Simulation summary

| compound | case | method | remark | Marcus-theory energy barrier to hole capture, initial charge -1 [eV] |
|---|---|---|---|---|
| monoclinic HfO₂ | silicon on the hafnium site, net spin 0 μB at charge 0 and 1 μB at charge -1, in a metastable form at charge 0 | HISS | other motions may carry the capture; one vibration describes it poorly; the host also self-traps holes; from an extrapolated curve; such barriers missed their lab check, and real ones can be far lower | 0.63 |